DFT results

crystal; space group; theory; result
Sr2RhCu3Sb4; P-4m2; r2SCAN; "electrons per atom (filled shells, Sb 5p) 4.0; band centre from the Fermi level (filled shells, Sb 5p) -3.40 eV"
LiCaPuF8; C2; r2SCAN+U; calculated band gap 1.72 eV